Simulation summary

Formula	Theory	Remark	Result
BaTiO3/Na0.5K0.5NbO3 heterojunction, strained to SrTiO3 (001)	a dielectric-dependent hybrid + spin-orbit coupling	this method failed a lab check: barrier for electrons	CBO (Na0.5K0.5NbO3 − BaTiO3) -0.428 eV
GaN/Al0.875In0.125N heterojunction, strained to GaN (0001)	HSE06 + spin-orbit coupling	-	CBO (Al0.875In0.125N − GaN) 0.652 eV; theoretical band gap Eg of GaN 3.22 eV; theoretical band gap Eg of Al0.875In0.125N 4.34 eV
Hg0.5Zn0.5Te/MgTe on MgTe(110)	HSE06 + spin-orbit coupling	-	CBO (MgTe − Hg0.5Zn0.5Te) 1.49 eV; VBO (Hg0.5Zn0.5Te − MgTe) 0.995 eV; theoretical band gap Eg of Hg0.5Zn0.5Te 0.523 eV; theoretical band gap Eg of MgTe 3.01 eV
LaInO3/BaZrO3 heterojunction, strained to BaZrO3 (001)	a dielectric-dependent hybrid + spin-orbit coupling	this method failed a lab check: barrier for electrons	CBO (BaZrO3 − LaInO3) 0.236 eV
InP/In0.75Ga0.25As0.4375P0.5625 on InP(001)	HSE06 + spin-orbit coupling	-	CBO (In0.75Ga0.25As0.4375P0.5625 − InP) -0.155 eV; VBO (InP − In0.75Ga0.25As0.4375P0.5625) -0.230 eV; theoretical band gap Eg of InP 1.38 eV; theoretical band gap Eg of In0.75Ga0.25As0.4375P0.5625 0.999 eV
Zn0.6875Cd0.3125Se/Zn0.5625Mg0.4375S0.1875Se0.8125 on Zn0.875Cd0.125Se(001)	HSE06 + spin-orbit coupling	-	CBO (Zn0.5625Mg0.4375S0.1875Se0.8125 − Zn0.6875Cd0.3125Se) 0.485 eV; VBO (Zn0.6875Cd0.3125Se − Zn0.5625Mg0.4375S0.1875Se0.8125) 0.503 eV; theoretical band gap Eg of Zn0.6875Cd0.3125Se 1.90 eV; theoretical band gap Eg of Zn0.5625Mg0.4375S0.1875Se0.8125 2.89 eV
β-Al0.25Ga1.75O3/β-In0.25Ga1.75O3 on β-Ga2O3(010)	a dielectric-dependent hybrid + spin-orbit coupling	-	CBO (β-In0.25Ga1.75O3 − β-Al0.25Ga1.75O3) -0.458 eV; theoretical band gap Eg of β-Al0.25Ga1.75O3 5.24 eV; theoretical band gap Eg of β-In0.25Ga1.75O3 4.85 eV
GaAs/GaAs0.75P0.25 on GaAs(001)	HSE06 + spin-orbit coupling	-	CBO (GaAs0.75P0.25 − GaAs) 0.135 eV; VBO (GaAs − GaAs0.75P0.25) 0.0672 eV; theoretical band gap Eg of GaAs 1.30 eV; theoretical band gap Eg of GaAs0.75P0.25 1.51 eV
In0.6875Al0.125Ga0.1875As0.875Sb0.125/Al0.0625In0.9375As heterojunction, strained to GaSb (001)	HSE06 + spin-orbit coupling	-	CBO (Al0.0625In0.9375As − In0.6875Al0.125Ga0.1875As0.875Sb0.125) -0.0890 eV; VBO (In0.6875Al0.125Ga0.1875As0.875Sb0.125 − Al0.0625In0.9375As) 0.126 eV; theoretical band gap Eg of In0.6875Al0.125Ga0.1875As0.875Sb0.125 0.321 eV; theoretical band gap Eg of Al0.0625In0.9375As 0.359 eV
In0.1875Al0.125Ga0.6875As0.125P0.875/GaP0.875As0.125 heterojunction, strained to GaAs (001)	HSE06 + spin-orbit coupling	-	CBO (GaP0.875As0.125 − In0.1875Al0.125Ga0.6875As0.125P0.875) -0.123 eV; VBO (In0.1875Al0.125Ga0.6875As0.125P0.875 − GaP0.875As0.125) -0.147 eV; theoretical band gap Eg of In0.1875Al0.125Ga0.6875As0.125P0.875 1.88 eV; theoretical band gap Eg of GaP0.875As0.125 1.61 eV
Al0.5625In0.4375P/In0.1875Al0.1875Ga0.625As heterojunction, strained to AlP0.5625Sb0.4375 (001)	HSE06 + spin-orbit coupling	-	CBO (In0.1875Al0.1875Ga0.625As − Al0.5625In0.4375P) -0.143 eV; VBO (Al0.5625In0.4375P − In0.1875Al0.1875Ga0.625As) -0.599 eV; theoretical band gap Eg of Al0.5625In0.4375P 1.95 eV; theoretical band gap Eg of In0.1875Al0.1875Ga0.625As 1.21 eV
PbSnO3/LaLuO3 on SrZr0.25Sn0.75O3(001)	a dielectric-dependent hybrid + spin-orbit coupling	this method failed a lab check: barrier for electrons	CBO (LaLuO3 − PbSnO3) 3.40 eV
Ga0.9375In0.0625As/Ga0.4375Al0.5625As heterojunction, strained to GaAs (001)	HSE06 + spin-orbit coupling	-	CBO (Ga0.4375Al0.5625As − Ga0.9375In0.0625As) 0.409 eV; VBO (Ga0.9375In0.0625As − Ga0.4375Al0.5625As) 0.355 eV; theoretical band gap Eg of Ga0.9375In0.0625As 1.19 eV; theoretical band gap Eg of Ga0.4375Al0.5625As 1.96 eV
β-In0.5Al1.5O3/β-In0.25Al0.75GaO3 heterojunction, strained to β-In0.5Al1.5O3 (−201)	a dielectric-dependent hybrid + spin-orbit coupling	-	CBO (β-In0.25Al0.75GaO3 − β-In0.5Al1.5O3) -0.495 eV; theoretical band gap Eg of β-In0.5Al1.5O3 6.11 eV; theoretical band gap Eg of β-In0.25Al0.75GaO3 5.50 eV
In0.8125Ga0.1875As0.8125Sb0.1875/Al0.3125In0.6875As heterojunction, strained to In0.625Al0.375As (001)	HSE06 + spin-orbit coupling	-	CBO (Al0.3125In0.6875As − In0.8125Ga0.1875As0.8125Sb0.1875) 0.366 eV; VBO (In0.8125Ga0.1875As0.8125Sb0.1875 − Al0.3125In0.6875As) 0.425 eV; theoretical band gap Eg of In0.8125Ga0.1875As0.8125Sb0.1875 0.198 eV; theoretical band gap Eg of Al0.3125In0.6875As 0.990 eV
In0.375Ga0.625As0.625P0.375/Al0.0625Ga0.9375As0.3125P0.6875 heterojunction, strained to GaAs (001)	HSE06 + spin-orbit coupling	-	CBO (Al0.0625Ga0.9375As0.3125P0.6875 − In0.375Ga0.625As0.625P0.375) 0.280 eV; VBO (In0.375Ga0.625As0.625P0.375 − Al0.0625Ga0.9375As0.3125P0.6875) 0.150 eV; theoretical band gap Eg of In0.375Ga0.625As0.625P0.375 1.25 eV; theoretical band gap Eg of Al0.0625Ga0.9375As0.3125P0.6875 1.68 eV
NaTaO3/AgSbO3 on SrTiO3(001)	a dielectric-dependent hybrid + spin-orbit coupling	this method failed a lab check: barrier for electrons	CBO (AgSbO3 − NaTaO3) -2.46 eV
Ga0.25In0.75P/AlAs heterojunction, strained to In0.25Al0.75As (001)	HSE06 + spin-orbit coupling	-	CBO (AlAs − Ga0.25In0.75P) 0.247 eV; VBO (Ga0.25In0.75P − AlAs) 0.00915 eV; theoretical band gap Eg of Ga0.25In0.75P 1.57 eV; theoretical band gap Eg of AlAs 1.82 eV
Al0.875Ga0.125N/Al0.625Ga0.375N on GaN(0001)	HSE06 + spin-orbit coupling	-	CBO (Al0.625Ga0.375N − Al0.875Ga0.125N) -0.364 eV; theoretical band gap Eg of Al0.875Ga0.125N 4.80 eV; theoretical band gap Eg of Al0.625Ga0.375N 4.31 eV
In0.875Al0.125As0.5P0.5/InP heterojunction, strained to InP (001)	HSE06 + spin-orbit coupling	-	CBO (InP − In0.875Al0.125As0.5P0.5) 0.0603 eV; VBO (In0.875Al0.125As0.5P0.5 − InP) 0.223 eV; theoretical band gap Eg of In0.875Al0.125As0.5P0.5 1.10 eV; theoretical band gap Eg of InP 1.38 eV
β-Al0.5In0.25Ga1.25O3/β-Ga0.5Al1.5O3 heterojunction, strained to β-Al0.5Ga1.5O3 (−201)	a dielectric-dependent hybrid + spin-orbit coupling	-	CBO (β-Ga0.5Al1.5O3 − β-Al0.5In0.25Ga1.25O3) 0.963 eV; theoretical band gap Eg of β-Al0.5In0.25Ga1.25O3 5.24 eV; theoretical band gap Eg of β-Ga0.5Al1.5O3 6.79 eV
Ga0.875In0.125As/Ga0.25In0.75As heterojunction, strained to In0.375Ga0.625As (001)	HSE06 + spin-orbit coupling	-	CBO (Ga0.25In0.75As − Ga0.875In0.125As) -0.296 eV; VBO (Ga0.875In0.125As − Ga0.25In0.75As) -0.0459 eV; theoretical band gap Eg of Ga0.875In0.125As 0.803 eV; theoretical band gap Eg of Ga0.25In0.75As 0.462 eV
GaP0.25As0.75/In0.625Al0.125Ga0.25P heterojunction, strained to GaAs (001)	HSE06 + spin-orbit coupling	-	CBO (In0.625Al0.125Ga0.25P − GaP0.25As0.75) -0.00656 eV; VBO (GaP0.25As0.75 − In0.625Al0.125Ga0.25P) 0.417 eV; theoretical band gap Eg of GaP0.25As0.75 1.51 eV; theoretical band gap Eg of In0.625Al0.125Ga0.25P 1.92 eV
β-In0.25Ga1.75O3/β-In0.5Ga1.5O3 on β-In0.25Ga1.75O3(−201)	a dielectric-dependent hybrid + spin-orbit coupling	-	CBO (β-In0.5Ga1.5O3 − β-In0.25Ga1.75O3) -0.0684 eV; theoretical band gap Eg of β-In0.25Ga1.75O3 4.76 eV; theoretical band gap Eg of β-In0.5Ga1.5O3 4.54 eV
Ga0.5625In0.4375P/GaP0.625As0.375 heterojunction, strained to AlP0.875Sb0.125 (001)	HSE06 + spin-orbit coupling	-	CBO (GaP0.625As0.375 − Ga0.5625In0.4375P) 0.0646 eV; VBO (Ga0.5625In0.4375P − GaP0.625As0.375) -0.154 eV; theoretical band gap Eg of Ga0.5625In0.4375P 2.05 eV; theoretical band gap Eg of GaP0.625As0.375 1.96 eV
GaAs/Ga0.6875In0.3125As heterojunction, strained to In0.15Ga0.85As (001)	HSE06 + spin-orbit coupling	-	CBO (Ga0.6875In0.3125As − GaAs) -0.263 eV; VBO (GaAs − Ga0.6875In0.3125As) -0.0406 eV; theoretical band gap Eg of GaAs 1.14 eV; theoretical band gap Eg of Ga0.6875In0.3125As 0.840 eV
Al0.875Ga0.125As/In0.0625Al0.9375As on GaP0.625Sb0.375(001)	HSE06 + spin-orbit coupling	-	CBO (In0.0625Al0.9375As − Al0.875Ga0.125As) -0.0148 eV; VBO (Al0.875Ga0.125As − In0.0625Al0.9375As) 0.0402 eV; theoretical band gap Eg of Al0.875Ga0.125As 1.95 eV; theoretical band gap Eg of In0.0625Al0.9375As 1.97 eV
β-In0.25Al0.75GaO3/β-In0.5Al0.5GaO3 heterojunction, strained to β-AlIn0.5Ga0.5O3 (010)	a dielectric-dependent hybrid + spin-orbit coupling	-	CBO (β-In0.5Al0.5GaO3 − β-In0.25Al0.75GaO3) -0.575 eV; theoretical band gap Eg of β-In0.25Al0.75GaO3 5.47 eV; theoretical band gap Eg of β-In0.5Al0.5GaO3 4.69 eV
Cd0.5625Zn0.4375Se/MgSe heterojunction, strained to InP (001)	HSE06 + spin-orbit coupling	-	CBO (MgSe − Cd0.5625Zn0.4375Se) 1.00 eV; VBO (Cd0.5625Zn0.4375Se − MgSe) 0.837 eV; theoretical band gap Eg of Cd0.5625Zn0.4375Se 1.68 eV; theoretical band gap Eg of MgSe 3.52 eV
In0.375Al0.4375Ga0.1875Sb/AlSb heterojunction, strained to In0.375Al0.4375Ga0.1875Sb (001)	HSE06 + spin-orbit coupling	-	CBO (AlSb − In0.375Al0.4375Ga0.1875Sb) 0.208 eV; VBO (In0.375Al0.4375Ga0.1875Sb − AlSb) 0.195 eV; theoretical band gap Eg of In0.375Al0.4375Ga0.1875Sb 0.897 eV; theoretical band gap Eg of AlSb 1.30 eV
Al0.5625Ga0.4375Sb/InP0.625Sb0.375 on Al0.5625Ga0.4375Sb(001)	HSE06 + spin-orbit coupling	-	CBO (InP0.625Sb0.375 − Al0.5625Ga0.4375Sb) -0.893 eV; VBO (Al0.5625Ga0.4375Sb − InP0.625Sb0.375) 0.165 eV; theoretical band gap Eg of Al0.5625Ga0.4375Sb 1.24 eV; theoretical band gap Eg of InP0.625Sb0.375 0.511 eV
AlAs/AlP0.125As0.875 heterojunction, strained to GaAs (001)	HSE06 + spin-orbit coupling	-	CBO (AlP0.125As0.875 − AlAs) -0.0511 eV; VBO (AlAs − AlP0.125As0.875) 0.0534 eV; theoretical band gap Eg of AlAs 1.97 eV; theoretical band gap Eg of AlP0.125As0.875 1.97 eV